Calculated properties

formula; space group; system; method; remark; result
thermal atomic layer deposition of Ni on Ni(111) with Ni[MeC(NMe)2]2 as precursor and NH3 as co-reactant; -; doses: 10 Pa for 2 s then 100 Pa for 10 s, with 5 s purges, Me-amd: N,N'-dimethylacetamidinate; a mean-field microkinetic model on rev-vdW-DF2 (worse than guessing on published processes); "this model missed its lab check; the model has no sink for the precursor's carbon, so any that stays limits growth; saturation is unsure, as dense layers rebuild the surface; the precursor may go on decomposing, so the real window may end far lower; the film may be impure"; T_low of the atomic layer deposition window, scanned from 50 to 400 °C 350 °C
indium(III) phosphide (InP); F-43m; carbon on the phosphorus sublattice at the P-core 30° Shockley partial dislocation, Burgers vector 1/6⟨112⟩, line along ⟨110⟩, glide plane (111), core structure: glide set, with its core atoms paired along the line, one defect per 16.7 Å of line; DFT (r2SCAN); -; "dNN(C), bulk, q = -1 2.22 Å; Löwdin partial charge of C in the bulk for the -1 charge state -0.84 e"
4H-SiC; P63mc; O on C's site next to Ti on Si's site, 4H polytype, charge -1, spin 1/2, on the hexagonal site of C and the quasi-cubic site of Si, about Cs symmetry, nucleus: Ti with 1 O at 2.04 Å, 3 C at 2.07 to 2.30 Å and 1 Si at 2.61 Å, part of the defect and with the most spin; r²SCAN on HSE06 geometries; "transition-metal guests' couplings missed their lab check; much of the isotropic part may be the PAW potential's error; the orbital term is left out, and may be large; in a test radical the isotropic part was over 25% off the all-electron value"; isotropic HFCC of titanium-47 0.82 MHz
amorphous In-Ga-Zn-O (In:Ga:Zn = 1:2:1); -; "O atom (bonded to 2 In, 1 Ga and 1 Zn; 3.79 Å from the defect) at interstitial H (charge -1; as a hydroxyl; nearest metals In at 2.7 Å, In at 2.9 Å, Ga at 3.1 Å, Ga at 3.2 Å and In at 3.2 Å)"; LAK on r²SCAN geometries; "such values missed their lab check; a learned potential made the glass; metals trap two of the electrons, and in HSE06 such forms are almost never as stable as charge +1; includes a lasting rearrangement of the glass"; ¹⁷O NMR quadrupolar coupling parameter C_Q -0.70 MHz
AlAs (F-43m) at a substitutional S doping level of 3.4×10²⁰ cm⁻³ (As-site dopant fraction x = 1.56%); -; neutral dopants arranged periodically, fixed undoped r2SCAN cell, without spin-orbit interaction; LAK on r²SCAN geometries; not checked against measurements; "VBM shift upon doping, with host-core alignment -0.022 eV; remaining spectral weight at the top of the valence band 97 %; S character of the VBM 0.3 %; ΔEC on doping (host-core aligned) -0.030 eV; CBM spectral weight 97 %; percentage contribution of sulfur to the conduction band minimum (CBM) 2.3 %"
Ge(100)-(2×1), with one F on each dimer atom; -; "etch step (*Ge)GeF3 + HCl(g) → *GeH + GeClF3(g) (HCl breaking the last Ge-Ge back bond; once the site has reacted with 2 F2), 1.28 nm² cell"; HSE06-D3(BJ)//r²SCAN+rVV10 with a ωB97M-V cluster correction; "not checked against measurements; a better way to the gas may need less; may include the relief of strain in an etched pit; other bonds change too"; desorption energy E_des of the volatile product 0.59 eV
ZrO2 in the polar orthorhombic Pca2_1 structure with Sr replacing 3.12% of the cations and O vacancies on 1.56% (compensating) and 3.12% (uncompensated) of the O sites; -; zero pressure, single Zr31SrO61 SQS realization, uniform (no nucleation or domain walls) switching via Pbcm with through-plane O displacement past the cations; DFT-LDA; not checked against measurements; "polarization switching barrier 117.0 meV per formula unit; ΔE between final and initial polarization states, E_final − E_initial, with dopants kept on their original sites 11.3 meV per formula unit; Ps = ΔP/2 along the c axis 64.2 μC cm⁻²"
gaseous SiMe3(tBu); -; name: (tert-butyl)trimethylsilane; binary-encounter-Bethe (BEB) theory on G0W0 levels//ωB97X-D3(BJ); not checked against measurements; "total electron impact ionisation cross-section at 10 eV 0.0529 Å²; total electron impact ionisation cross-section at 12 eV 0.683 Å²; total electron impact ionisation cross-section at 15 eV 3.11 Å²; total electron impact ionisation cross-section at 20 eV 9.21 Å²; total electron impact ionisation cross-section at 30 eV 17.7 Å²; total electron impact ionisation cross-section at 50 eV 24.2 Å²"
clean monoclinic ZrO2(-111) surface; -; "band of the rock of CH3 bonded to Si (mixed with the antisymmetric Si-C stretch of CH3 bonded to Si; the lower in wavenumber of 2 such; 2 modes per cell) at the reacting site after the step SiMe3(NMe2) → SiMe3* + NMe2*, in-plane cell area of 1.3 nm²"; r²SCAN+rVV10; "such values missed their lab check in r2SCAN+rVV10; the product may have lower forms"; "harmonic freq. (intensity-weighted avg.) 754 cm-1; harmonic vibrational frequency upon H-to-D isotopic substitution 616 cm-1"
P21/c-phase ZrO2 with an uncompensated oxygen-vacancy concentration of 1.56% of oxygen sites; -; epitaxially constrained to the polar phase's -2% biaxially strained (001) plane, in its own most stable orientation, Zr32O63 cell; HSE06 on r²SCAN+rVV10 geometries; not checked against measurements; energy relative to the polar orthorhombic Pca2_1 film -43.3 meV per formula unit
MgF2(110); -; ligand transfer F* + SOCl2 → Cl* + SOFCl, which hands Cl to a top Mg atom (originally bonded to 5 F), surface area of 1.58 nm² per cell; rev-vdW-DF2//r²SCAN+rVV10; not checked against measurements; "E_ads of the reactant prior to reaction (more negative = stronger binding) -0.93 eV; reaction energy to the adsorbed products, referenced to the separated reactants, excluding desorption 0.12 eV; net reaction energy including product desorption, relative to the separated reactants, for the lowest-energy surface form found 0.92 eV"
bare (10-10) face of beta-Si3N4; -; "Cl atom (in Cl2Zr; bonded to Zr) of reacted ZrCl4 (split into Cl2Zr (on N and Si) and 2 × Cl (on Si)), surface coverage 0.76 nm⁻²"; r²SCAN ΔSCF on r²SCAN+rVV10 geometries; "its lab check passed, but had no case like this; other products may be lower"; Cl 2p3/2 binding energy (referenced to the vacuum level of the adsorbate-free surface, calibrated to one measured line) 205.01 eV
m-hafnium dioxide; -; pair made of a Ba-for-Hf substitution and a F-for-O substitution, 3-fold Hf-coordinated O site, mean distance 2.08 Å, total magnetic moment 0 μB for q = +1 and 1 μB for q = 0; DFT (r2SCAN); "one charge is never the lowest (negative U); the carrier changes its orbital on the way; from an extrapolated curve; such barriers missed their lab check, and real ones can be far lower"; "electron capture barrier Eb (classical, CCD, initial charge state q = +1) 0.01 eV; non-radiative electron-capture barrier by Marcus theory, starting from charge state +1 0.00 eV"
GaSb; F-43m; in compression along [111], other stresses relaxed; DFT (r2SCAN); -; "strain perpendicular to both the compression axis and [1-10] at 12% axial shortening 3.2 %; strain perpendicular to both the compression axis and [1-10] at 14% axial shortening 3.8 %"
HfF4(-111); -; reaction Hf* + F* + Si(CH3)3(OCH3)(g) → Hf(OCH3)* + SiF(CH3)3(g) at a top Hf atom (originally bonded to 6 F), 1.78 nm² cell; HSE06-D3(BJ)//r²SCAN+rVV10; not checked against measurements; reaction energy of ligand uptake -0.52 eV
single tin adatom on the silicon (100)-(2×1) surface with one chlorine atom bonded to every dimer atom; -; -; r²SCAN+rVV10; may depend on the cell and k-mesh; "d_min(adatom–Cl) at the saddle point of the lowest-energy hopping path 2.65 Å; saddle-point height over the outermost atom of the clean surface, lowest-energy hopping path 1.78 Å; atoms-in-molecules (AIM) charge at the saddle point of the minimum-barrier hop 0.70 e; magnitude of the adatom's Hirshfeld spin moment at the transition state of the lowest-barrier hop 0.87 μB"
unsupported 6-cation-layer (100) slab cleaved from ferroelectric o-Hf0.5Zr0.5O2 (Pca21); -; polar axis ∥ c, Hf–Zr alternating planes, 1×2 cell, bare, 2 Sm on Hf and 1 V_O per 51 Å² cell, dopants at the outermost cation layer of the lower-vacuum-level face (as found before doping); one-shot HSE06 on r²SCAN+rVV10 orbitals and geometries; "the same calculation in r2SCAN+rVV10 missed its lab check; the doped film is only metastable; the doped film is only metastable with the dopants in the middle; includes a rearrangement of a face with the dopants in the middle"; Sm dopant segregation energy from the center of the film (negative favors segregation) -0.634 eV per Sm
amorphous gallium zinc oxide with an atomic Ga:Zn ratio of 2:1; -; "Ga atom (bonded to 4 O; 3.56 Å from the defect) at an O vacancy holding one H (charge +1; as H on metal; the missing O was bonded to 2 Ga and 1 Zn; nearest metals Ga at 1.6 Å, Zn at 2.4 Å, Ga at 2.4 Å, Ga at 3.1 Å and Ga at 3.1 Å)"; LAK on r²SCAN geometries; "such values missed their lab check; a learned potential made the glass"; C_Q(⁷¹Ga) 26.3 MHz
parallel bilayer of GaSe-type InS on ZrSe2 in AbC BccB stacking; -; registry given bottom first, anions in caps, strained to a shared lattice constant a; r²SCAN+rVV10; not checked against measurements; "Γ-point valence band edge referenced to the upper vacuum level -6.112 eV; layer-projected weight of the valence band maximum (VBM) on layer 1 from the bottom 100 %; layer-projected weight of the valence band maximum (VBM) on layer 2 from the bottom 0.00 %; E_CBM(M) − E_vac (top side) -5.178 eV; layer-projected weight of the conduction band minimum (CBM) on layer 1 from the bottom 99 %; layer-projected weight of the conduction band minimum (CBM) on layer 2 from the bottom 1 %"
deposition of MoSi2(s) from Mo(PF3)6(g) and 4 SiH2I2(g), releasing 2 SiI4(g), 6 PF3(g) and 4 H2(g); -; -; ωB97M(2) with measured sublimation enthalpies and rev-vdW-DF2's formation energy of the solid; the same calculation in ωB97M-V missed its lab check; ΔH_rxn(298 K) 1.26 eV
amorphous In-Ga-Zn-O (In:Ga:Zn = 4:2:3); -; "O atom (bonded to 1 Ga and 2 Zn; 2.89 Å from the defect) at an O vacancy (charge 0; the missing O was bonded to 2 In and 1 Zn; nearest metals In at 1.8 Å, Zn at 2.0 Å, In at 2.1 Å, In at 3.5 Å and Ga at 3.5 Å)"; HSE06 on r²SCAN geometries; "such values missed their lab check; a learned potential made the glass; the sign means little, as η is near 1"; ¹⁷O NMR quadrupolar coupling parameter C_Q 4.12 MHz
amorphous indium gallium oxide with an atomic In:Ga ratio of 1:2; -; "O atom (bonded to 1 In and 2 Ga; to 3 Ga without the defect; 3.89 Å from the defect) at an O vacancy (charge 0; the missing O was bonded to 2 In and 1 Ga; nearest metals Ga at 1.6 Å, In at 1.7 Å, In at 2.7 Å, In at 2.9 Å and Ga at 3.4 Å)"; HSE06 on r²SCAN geometries; "such values missed their lab check; a learned potential made the glass; the sign means little, as η is near 1"; ¹⁷O NMR quadrupolar coupling parameter C_Q -4.07 MHz
wet-etch step in which water, helped by H3PO4, breaks the Si-Si bond of SiF2-Si on an edge of a ten-atom silicon cluster terminated by H (cluster model of the (100) Si face); -; 1 M etchant, 3 more waters treated explicitly, associative channel; LC-ωPBE-D3(BJ)/SMD//B3LYP-D4; this method missed its lab check; "Gibbs energy of activation at 25 °C taken as the largest increase from the reactants or any preceding minimum 94.2 kJ/mol; log10 of the per-bond transition state theory rate in s⁻¹ at 25 °C in 1 M etchant -3.7"
fluorinated beta-phase Ga2O3(010) carrying 2.9 on-top F and 8.7 bridging F per nm²; -; etch step *GaF2 + *O + HF(g) + H2O(g) → *GaF2-F + *O-H + H2O(g) (HF splitting its H-F bond over GaF2 and O, with H2O as the proton's relay), at a site with one Ga that starts bonded to F at 1.75, F at 1.99, O at 1.87, O at 1.87 and O at 2.05 Å, 1.37 nm² cell; rev-vdW-DF2//r²SCAN+rVV10; "not checked against measurements; the surface is metastable, as it has a lower form"; "combined adsorption energy E_ads of both molecules in the pre-reaction complex (negative if favourable) -2.37 eV; E_rxn (non-interacting products minus non-interacting reactants) -0.38 eV"